HSE06 gives the nitrogen-arsenic pair (NC–AsC) in diamond (C) (charge +1, spin 1/2, about Cs symmetry, nucleus: C with 4 C at 1.49 to 1.55 Å, 1.49 Å from the atom with the most spin) a principal ¹³C hyperfine value (smallest in size) of -15.8 MHz, a principal ¹³C hyperfine value (middle in size) of -17.4 MHz, a principal ¹³C hyperfine value (largest in size) of -18.7 MHz and a core-polarization part of the isotropic ¹³C hyperfine coupling of 3.31 MHz.

HSE06 gives the boron-boron pair (BSi–BSi) in β-SiC (3C polytype, charge -1, spin 1/2, about Cs symmetry, nucleus: C with 4 Si at 1.88 to 1.90 Å, 2.96 Å from the atom with the most spin, mean of 2 alike) a principal ¹³C hyperfine value (smallest in size) of 10.9 MHz, a principal ¹³C hyperfine value (middle in size) of 11.2 MHz, a principal ¹³C hyperfine value (largest in size) of 22.8 MHz and a core-polarization part of the isotropic ¹³C hyperfine coupling of -3.94 MHz.